As2 Ca2 O1 Sr2 (Imm2, #44) | r2SCAN | energy of formation -1.88 eV per atom
MoSe2, sheet | PBE | energy of formation -0.64 eV per atom
CaCdZn6S8 (P-42m) | SevenNet-0 (machine-learned potential) | energy of formation -0.89 eV per atom
Re1 S2 Se2 Zr1 (P-6m2, #187) | MS2 (remark: doubtful: it includes the strain energy of another functional's geometry) | energy of formation -0.66 eV per atom
Pb1 Sb2 Te4 (R-3m, #166) | LDA | energy of formation -0.20 eV per atom
Mo1 Nb1 S8 W2 (Pmm2, #25) | LDA (remark: doubtful: it includes the strain energy of another functional's geometry) | energy of formation -1.19 eV per atom
Al2 O6 Sr1 Zr1 (R32, #155) | r2SCAN | energy of formation -3.34 eV per atom
Nb1 Ni1 Si4 V2 (Pmm2, #25) | PBE (remark: doubtful: it includes the strain energy of another functional's geometry) | energy of formation -0.32 eV per atom
C1 Ge2 Pb1 Si2 (P3m1, #156) | PBEsol | energy of formation 0.25 eV per atom
ordered PbZr0.5Ti0.5O3 (Cm, #8) | BLYP | energy of formation -2.55 eV per atom
La2 Ni1 Sb4 Zn1 (P-4m2, #115) | PET-OMat-S (machine-learned potential) | energy of formation -0.72 eV per atom
Co1 Ni1 Pd1 Pt1 (Pm, #6) | PET-OMat-S (machine-learned potential) | energy of formation -0.04 eV per atom
Ca1 Cr1 F6 Li1 (P-31c, #163) | PBE+U | energy of formation -3.52 eV per atom
LiAsSe2 (Cc) | PBE (remark: doubtful: it includes the strain energy of another functional's geometry) | energy of formation -0.55 eV per atom
cubic perovskite SrRuO3 | vdW-DF-C09 | energy of formation -2.13 eV per atom
Ag2PbPI (P3m1) | r2SCAN+rVV10 | energy of formation -0.19 eV per atom